DFT results

formula	space group	system	functional	remark	lowest thermodynamically stable charge state [e]
trigonal lithium niobate	-	substitutional copper impurity at the niobium site	DD-RSH-CAM	a further charge may be stable; a charge may not be stable; this method missed its lab check	-4
trigonal yttrium oxyfluoride	-	substitutional rhodium impurity at the yttrium site	HSE06 hybrid DFT	the carriers may be the host's own; a charge may not be stable	-4
zinc-blende boron nitride	-	platinum interstitial	DD-RSH-CAM	a lower state may be missing; the guest may have taken a host atom's site; a further charge may be stable; this method missed its lab check	-1
cubic Al<sub>3</sub>GaP<sub>4</sub>	P-43m	arsenic interstitial, an ordered alloy	HSE06 hybrid DFT	a lower state may be missing; a further charge may be stable; this method missed its lab check	-1
alpha-aluminum fluoride	R-3c	substitutional bismuth impurity at the aluminum site	r²SCAN with HSE06 band edges	-	-2